RPBE//r2SCAN+rVV10 gives the reaction O-AlMe(OiPr)* + H → O-Al(OiPr)* + CH4 (ligand's removal by a hydrogen atom; following O-H* + AlMe2(OiPr) → O-AlMe(OiPr)* + CH4; the grafted Al is bonded to one O and one OH of the surface) on α-cristobalite SiO2(101) surface with a single-silanol density of 4.9 nm⁻² (1.63 nm² supercell) (remark: not checked against measurements) an adsorption energy of the reactant before it reacts (negative values mean binding) of 0.10 eV, a reaction energy from separated reactants to separated products of -1.13 eV, a reaction energy ΔE, separated reactants → adsorbed products (before desorption) of -1.04 eV and an energy required to desorb the gaseous product of -0.09 eV.